Simulation summary

Calculations on Ge substituting for Ga at the Ga-core 60° perfect dislocation in gallium(III) arsenide [F-43m] (Burgers vector 1/2⟨110⟩, line along ⟨110⟩, glide plane (111), core structure: glide set, with a 5/7 ring and a single period, one defect per 16.0 Å of line) with HSE06 on r2SCAN geometries (remark: not checked against measurements; includes the potential of a charged line, which depends on the cell) yield a core-site defect level (+1/-1) above bulk E_v of 0.51 eV.

With DFT-r2SCAN, we obtain for the silicon vacancy at the vacancy-type Frank partial dislocation in elemental silicon [Fd-3m] (Burgers vector 1/3⟨111⟩, line along ⟨110⟩, fault plane (111), core structure: 5/7 ring, with every atom fourfold, one defect per 15.4 Å of line) (remark: not checked against measurements) a core-site defect level (+1/0) above bulk E_v of 0.27 eV, a bulk defect level (+1/0) above E_v of 0.03 eV, a bulk defect level (0/-1) above E_v of 0.56 eV and a bulk defect level (-1/-2) above E_v of 0.70 eV.

With DFT-r2SCAN, we obtain for substitutional Cu on the Si site at the C-core 90° Shockley partial in carborundum [F-43m] (Burgers vector 1/6⟨112⟩, line along ⟨110⟩, glide plane (111), core structure: glide set, with the double-period reconstruction, one defect per 12.3 Å of line) (remark: not checked against measurements) a core-site defect level (0/-1) above bulk E_v of 0.94 eV, a bulk defect level (+1/0) above E_v of 0.08 eV, a bulk defect level (0/-1) above E_v of 1.10 eV and a bulk defect level (-1/-2) above E_v of 1.68 eV.